Computed values

Ca2 In3 Y2 (space group R-3m) was studied in DFT-r2SCAN, where its spectral width of the indefinite-permittivity range equals 0.00 eV and its mean interband ε″ (800–2500 nm) equals 29.
Au4 Sc3 Y1 (space group R-3m) was studied in DFT-r2SCAN, where its spectral width of the indefinite-permittivity range equals 0.00 eV and its mean interband ε″ (800–2500 nm) equals 30.
ordered BaPt3In0.5Al0.5 (space group R-3m) was studied in DFT-r2SCAN, where its spectral width of the indefinite-permittivity range equals 0.00 eV and its mean interband ε″ (800–2500 nm) equals 34.
Within DFT-r2SCAN, Ti2TaAl3 (space group Cmmm) is found to have a spectral width of the indefinite-permittivity range of 0.00 eV and a mean interband ε″ (800–2500 nm) of 30.
Within r2SCAN+rVV10, Ba1 Ni1 Sr2 (space group Cmcm) is found to have a spectral width of the indefinite-permittivity range of 0.00 eV and a mean interband ε″ (800–2500 nm) of 29.
Within DFT-r2SCAN, Rh8 Zn1 (space group I4/mmm) is found to have a spectral width of the indefinite-permittivity range of 0.00 eV and a mean interband ε″ (800–2500 nm) of 98.
Within DFT-r2SCAN, Cu2 Ga2 La1 (space group I4/mmm) is found to have a spectral width of the indefinite-permittivity range of 0.00 eV and a mean interband ε″ (800–2500 nm) of 34.
Ca1 Sc2 (space group P4/nmm) was studied in DFT-r2SCAN, where its spectral width of the indefinite-permittivity range equals 0.00 eV and its mean interband ε″ (800–2500 nm) equals 39.